1. I3 K2 Tl1 (Immm, No. 71): r2SCAN+rVV10 theoretical Eg^dir (with SOC) 3.12 eV
2. Cs1 F11 Tc2 (Ibam, No. 72): r²SCAN hull distance 0.0 meV per atom, energy of cohesion 4.11 eV per atom, density 3.47 g cm⁻³
3. Rb6BiSb (P-6m2): r2SCAN+rVV10 average electron effective mass 0.14 mₑ
4. Nb2 O17 Zr6 (C2, No. 5): r²SCAN electron effective mass along c 4.2 mₑ, electron effective mass along [010] 17 mₑ